First-principles data

## a-InGaZnO (In:Ga:Zn = 3:1:2), O atom (bonded to 2 In and 2 Zn at 1.94 to 2.27 Å), defect-free, melt-quenched sample 5
r2SCAN results
remark: such values missed their lab check; a learned potential made the glass
¹⁷O C_Q: 0.80 MHz
η (EFG): 0.51

## cleavage of chlorine from surface-bound WCl3, with WCl2 and Cl both staying adsorbed, on tetragonal WSi2(112) terminated by silicon
RPBE//rev-vdW-DF2 results
remark: this method puts whole depositions too far uphill
surface reaction energy ΔE, each adsorbate in its own cell: -0.60 eV

## InGaZnO4 with an amorphous structure, O atom (bonded to 1 In and 2 Ga; 3.60 Å from the defect) at an O vacancy holding one H (charge +1; as H on metal; the missing O was bonded to 3 In and 1 Ga; nearest metals Ga at 1.9 Å, In at 2.2 Å, In at 2.4 Å, In at 2.6 Å and Ga at 3.6 Å)
r2SCAN results
remark: such values missed their lab check; a learned potential made the glass
¹⁷O C_Q: 5.43 MHz
η (EFG): 0.33

## cobalt–hafnium neutral-atom pair in isolation, collision: head-on, energy: CM frame, electronic state: lowest found
scalar-relativistic CCSD(T) results
remark: not checked against measurements; lacks spin-orbit coupling, which matters here; less sure, as one determinant describes the pair poorly
r_min at 1 eV: 1.603 Å
r_min at 30 eV: 1.248 Å
r_min at 100 eV: 1.036 Å

## manganese–bismuth neutral-atom pair in isolation, collision: head-on, energy: CM frame, electronic state: lowest found
scalar-relativistic Hartree-Fock results
remark: not checked against measurements
r_min at 1000 eV: 0.664 Å
r_min at 3000 eV: 0.4805 Å

## gas-phase reaction Rh(thd)3 + NH3 → Rh(NH2)(thd)2 + Hthd, thd: 2,2,6,6-tetramethyl-3,5-heptanedionato
PBE0-D3(BJ) results
remark: not checked against measurements
ΔH_rxn at 298 K: 154.0 kJ mol⁻¹
entropy of reaction, ΔS_rxn (T = 298 K, P = 1 bar): 80 J/(mol K)

## clean Si(001) 2×1 surface terminated by two atomic layers of Ge, reaction BH3(g) → BH2* + H* (dissociative adsorption) at the two atoms of one dimer (bare Ge and bare Ge), A = 2.36 nm² per surface cell
rev-vdW-DF2//r2SCAN+rVV10 results
remark: r2SCAN+rVV10 missed its lab check on barriers
barrier height referenced to the adsorbed state: 0.18 eV
apparent barrier referenced to separated reactants: -0.98 eV
reverse barrier: 0.20 eV

## reaction Ti(CH3)Cp2* → TiCp2* + CH3* on Si-terminated C54-TiSi2(111)
rev-vdW-DF2 results
remark: this method missed its lab check; no saddle, as the path falls straight to the products
proposed-path barrier height above the adsorbed initial state: 0.35 eV